Computed values

Crystal; Functional; Remark; Result
single Mg adatom at a type-A step edge (square microfacet) of Hf(0001); transition-state theory on RPBE with PBEsol's prefactor; "the same calculation in r2SCAN+rVV10 missed its lab check on barriers; the slab's magnetism may be an artefact"; hop frequency per pathway on the terrace at 25 °C 9.6e+10 s⁻¹
single Sb adatom at a type-A step edge (square microfacet) of Au(111); transition-state theory on r2SCAN+rVV10; "this method missed its lab check on barriers; only a scale, as the barrier is under 3 kT"; hop frequency per pathway on the terrace at 400 °C 1.4e+11 s⁻¹